{"compound": "aluminum", "space_group": "Fm-3m, #225", "system": "non-close-packed step running along [11-2] on the (111) surface, obtained from the unreconstructed stepped (243) surface with single-layer steps and 8.5 Å terraces", "method": "PBEsol", "reduction in step energy per period due to relaxation [meV]": 71, "number of missing neighbors within 3.41 Å per step period, in excess of those of the terraces": 4, "step-edge repeat length [angstrom]": 4.92, "height of the surface step [angstrom]": 2.32}
{"compound": "scandium trialuminide", "system": "non-close-packed step running along [11-2] on the (111) surface, L12 structure, unreconstructed, one layer high, from the vicinal (243) surface with terraces 8.6 Å wide, second lowest-energy edge termination in PBEsol at midway chemical potentials, whose least coordinated atom is Al with 6 neighbours, with 0.33 fewer Sc atoms per period than the crystal and its terraces would have", "method": "PBEsol", "reduction in step energy per period due to relaxation [meV]": 69, "number of missing neighbors within 3.46 Å per step period, in excess of those of the terraces": 8, "step-edge repeat length [angstrom]": 9.98, "height of the surface step [angstrom]": 2.35}
{"compound": "ruthenium aluminide", "space_group": "Pm-3m, #221", "system": "step running parallel to [010] on Al-terminated (100) terraces, unreconstructed single-layer step, vicinal (401) surface, terrace width 11.9 Å, most stable edge termination in PBEsol at mid-range chemical potentials, lowest-coordinated atom 6-fold Al, excess of 0.5 Al atoms per period relative to bulk plus terraces", "method": "PBEsol", "reduction in step energy per period due to relaxation [meV]": -107, "number of missing neighbors within 3.09 Å per step period, in excess of those of the terraces": 6, "step-edge repeat length [angstrom]": 2.98, "height of the surface step [angstrom]": 2.98}
{"compound": "tungsten disilicide", "system": "step edge parallel to [1-10] between (110) terraces, C11b structure, unreconstructed, one layer high, from the vicinal (1 1 -1) surface with terraces 7.8 Å wide, third lowest-energy edge termination in PBEsol at midway chemical potentials, whose least coordinated atom is W with 5 neighbours, with 1 fewer Si atom per period than the crystal and its terraces would have", "method": "PBEsol", "reduction in step energy per period due to relaxation [meV]": 265, "number of missing neighbors within 3.13 Å per step period, in excess of those of the terraces": 4, "step-edge repeat length [angstrom]": 4.53, "height of the surface step [angstrom]": 2.27}
{"compound": "copper", "space_group": "Fm-3m, #225", "system": "A-type step on the (111) surface, obtained from the unreconstructed stepped (223) surface with single-layer steps and 10.2 Å terraces", "method": "PBEsol", "reduction in step energy per period due to relaxation [meV]": 46, "number of missing neighbors within 3.03 Å per step period, in excess of those of the terraces": 2, "step-edge repeat length [angstrom]": 2.52, "height of the surface step [angstrom]": 2.06}
{"compound": "cobalt disilicide", "system": "A-type step on the (111) surface, cubic fluorite, unreconstructed, terrace termination: full Si-Co-Si layer, step height: one layer, vicinal plane: (223), terrace width: 15.2 Å, edge: second lowest in PBEsol energy at midpoint μ, least coordinated edge atom: Si (CN 5), edge composition: stoichiometric", "method": "PBEsol", "reduction in step energy per period due to relaxation [meV]": 90, "number of missing neighbors within 2.76 Å per step period, in excess of those of the terraces": 2.67, "step-edge repeat length [angstrom]": 3.76, "height of the surface step [angstrom]": 3.07}
{"compound": "NiSi2", "system": "A step (close-packed, with a square microfacet) on the (111) surface, fluorite structure, unreconstructed, terrace ending in a whole Si-Ni-Si layer, one layer high, from the vicinal (223) surface with terraces 15.4 Å wide, second lowest-energy edge termination in PBEsol at midway chemical potentials, whose least coordinated atom is Si with 5 neighbours, with 1 more Si atom per period than the crystal and its terraces would have", "method": "PBEsol", "reduction in step energy per period due to relaxation [meV]": 144, "number of missing neighbors within 2.80 Å per step period, in excess of those of the terraces": 2.67, "step-edge repeat length [angstrom]": 3.81, "height of the surface step [angstrom]": 3.11}
{"compound": "ruthenium", "space_group": "P6₃/mmc, #194", "system": "ledge along [-12-10] characteristic of vicinal planes tilted towards (0001) from the (10-11) face, vicinal surface: (10-12), unreconstructed, step height: one layer, terrace width: 6.0 Å, terrace termination: short d_12, edge termination: 2nd lowest PBEsol energy, min. CN: 7 (Ru)", "method": "PBEsol", "reduction in step energy per period due to relaxation [meV]": 92, "number of missing neighbors within 3.15 Å per step period, in excess of those of the terraces": 1.38, "step-edge repeat length [angstrom]": 2.69, "height of the surface step [angstrom]": 2.04}
{"compound": "MoSi2", "system": "step along [3-31] on the (110) surface, C11b structure, unreconstructed, one layer high, from the vicinal (3 2 -3) surface with terraces 5.6 Å wide", "method": "PBEsol", "reduction in step energy per period due to relaxation [meV]": 257, "number of missing neighbors within 3.13 Å per step period, in excess of those of the terraces": 6, "step-edge repeat length [angstrom]": 7.82, "height of the surface step [angstrom]": 2.26}
{"compound": "nickel monoaluminide", "space_group": "Pm-3m, #221", "system": "step edge parallel to [001] between (110) terraces, unreconstructed monolayer-high step on vicinal (210) with 6.1 Å wide terraces, second most favorable edge termination in PBEsol at the midpoint of the chemical potential range, 8-fold Ni as its least coordinated atom, Al-deficient by 0.5 atoms per step repeat compared with bulk plus terraces", "method": "PBEsol", "reduction in step energy per period due to relaxation [meV]": 31, "number of missing neighbors within 2.98 Å per step period, in excess of those of the terraces": 2, "step-edge repeat length [angstrom]": 2.86, "height of the surface step [angstrom]": 2.02}
{"compound": "molybdenum", "space_group": "Im-3m, #229", "system": "step edge parallel to [010] between (100) terraces, obtained from the unreconstructed stepped (301) surface with single-layer steps and 4.7 Å terraces", "method": "PBEsol", "reduction in step energy per period due to relaxation [meV]": 58, "number of missing neighbors within 3.25 Å per step period, in excess of those of the terraces": 1, "step-edge repeat length [angstrom]": 3.13, "height of the surface step [angstrom]": 1.56}